At the DFT-PBE level, the (11-20) ordered In0.2Ga0.2Al0.6As surface in R3m (6.2 Å thick) shows a specific surface energy of 0.63 J/m2.
According to DFT-PBE, a neutral vacancy on the Ge sublattice (VGe) in ordered Ge0.25Si0.75 in P3m1 (-1.5% biaxial (0001) strain, 36-atom supercell, Si-rich conditions) has an E_f of 3.06 eV.
According to MACE-MPA-0 (machine-learned potential), Ni2GeSi in P21/m has a Hill-averaged shear modulus GH of 65.96 GPa and an aggregate Young's modulus Y (VRH) of 172.5 GPa.
At the MACE-MPA-0 (machine-learned potential) level, Pt-site Cu (CuPt) (site 2 of 3) in Al6NiPt3 in P3m1 (1-in-9 replacement) shows a substitutional energy of 1.87 eV.
According to DFT-PBE, a neutral P vacancy (site 2 of 3) in In2PAs in Cm (24-atom cell, from the pure elements) (remark: doubtful) has an E_f of 2.17 eV.
At the DFT-r2SCAN level, a neutral vacancy on the Se sublattice (VSe) (6-fold site) in Bi2Se in P-3m1 (36-atom host supercell) (remark: doubtful) shows a density of states within about 0.4 eV of the Fermi energy of 0.382 states/eV per atom.
According to rev-vdW-DF2, the (010) ordered Zr0.5Ti0.5NbN2 surface in C2/m (7.8 Å thick) has a calculated energy gap of 0.00 eV.
According to DFT (LDA), neutral O in an interstitial position (O_i) in Ti2CN in R-3m (28-atom host supercell) has a maximum host-atom displacement Δr_max of 0.224 Å.
According to DFT-r2SCAN, Br substituting for Te in NiAs-type CrTe in P63/mmc (5.56% Br) has a unit cell dimension a of 4.126 Å, a c of 6.458 Å, an average nearest-neighbor distance at the 6-coordinate dopant site of 2.942 Å and a relative variation of the volume per atom of 0.248 %.
At the GLLB-SC level, the (11-20) ZnCdSrAs2 surface in P3m1 (6.5 Å thick) shows a calculated energy gap of 1.38 eV.
At the DFT (LDA) level, a (0001) film of Pt2Ni (about 13 Å thick ({111} on the underlying cubic axes)) shows a WF of 5.87 eV.
At the rVV10 level, Pb5Sn2GeTe2Se6 in Cm shows an E_form of -0.42 eV atom⁻¹.